compound  symmetry  theory  calculated E_gap [eV]
K2NaYCl6  P21/c  DFT-HSE06  6.86